DFT results

Q: What does r2SCAN give for Ba$_3$SrOs$_2$O$_9$ (space group P$\bar{3}$m1)?
A: The atomic volume is 14.8 A^3/atom.